Simulation summary

Crystal  System  Theory  Remark  C_Q (e²qQ/h) of ²H [MHz]  EFG tensor asymmetry
amorphous mixed oxide of indium, gallium and zinc in the atomic proportions 2:1:3  H atom (of a hydroxyl; nearest O at 1.012 and 1.62 Å; its O has Ga at 1.91 Å (which has 4 O), Zn at 2.23 Å (5 O), In at 2.30 Å (6 O)) at interstitial H (charge +1; as a hydroxyl; nearest metals Ga at 2.2 Å, Zn at 2.4 Å, Zn at 2.6 Å, Ga at 2.9 Å and In at 2.9 Å)  DFT (r2SCAN)  such values missed their lab check, which had only other elements; a learned potential made the glass  0.169  0.05